First-principles data

HSEsol predicts that MgScNi(001) surface [Cmcm] (film 7.5 angstroms in thickness) (remark: doubtful: it includes the strain energy of another functional's geometry) has a surface energy per unit area of 1.41 J/m2.

HSE06 gives Pt-site Co ($\mathrm{Co_{Pt}}$) in La$_2$PtAuZn$_4$ [Amm2] (substitution level 1/4) a substitution energy E$_{sub}$ of 2.98 eV.

r2SCAN+D3(BJ) predicts that F-site O ($\mathrm{O_{F}}$) (5-fold site) in Fr$_2$CuF$_5$ [P4/mmm] (10% O-doped) (remark: doubtful: the cells may differ in a second way, such as a distortion that only some of them made, so their differences needn't come from the stated change) has a density of states within about 0.4 eV of the Fermi energy of 0.035 states/eV per atom, a degree of spin polarisation around E$_F$ of 49.47 %, a total spin magnetic moment of the cell of 3 μB and a largest local spin magnetic moment μ$_{spin}$ of 1.203 μB.

HSE06 predicts that a thin film exposing the (010) face of BaRh$_2$In$_5$ (film thickness ~8 Å, plane indexed on the ordered lattice) has a work function of 3.56 eV.

WC predicts that TiMo$_3$(010) surface [Cmmm] (film 11.2 angstroms in thickness) has a computed electronic band gap of 0.00 eV.

r2SCAN predicts that a neutral B interstitial in SrZnB2O5 [C2] (27-atom cell) has a maximum host-atom displacement of 0.659 Å.

r2SCAN+rVV10 gives Be substituting for Fe in FeSi2 [P4/mmm] (1 in 8) a substitution energy E$_{sub}$ of 1.91 eV.

r2SCAN predicts that Zr$_2$CuSi$_4$(001) surface [Cmcm] (film 3.7 angstroms in thickness) has a work function of 4.34 eV.

PBEsol gives a neutral Sn vacancy defect ($\mathrm{Vac_{Sn}}$) (site 2 of 3) in AgSn$_5$ [Fmmm] (24-atom supercell) a density of states within about 0.4 eV of the Fermi energy of 0.457 states/eV per atom.

PBEsol predicts that Ni-site Co ($\mathrm{Co_{Ni}}$) in Y$_5$NiPb$_3$ [P6$_3$/mcm] (substitution level 1/4) has a substitution energy E$_{sub}$ of 0.49 eV.

PBEsol predicts that Bi-site Pb ($\mathrm{Pb_{Bi}}$) in a sheet of SnBiSbTe$_4$ (substitution level 1/4) has a work function of 5.10 eV.

SCAN+rVV10 gives S-site Br ($\mathrm{Br_{S}}$) (4-fold site) in trivanadium tetrasulfide [P6$_3$/m] (6.25% Br-doped) a density of states within about 0.4 eV of the Fermi energy of 0.440 states/eV per atom.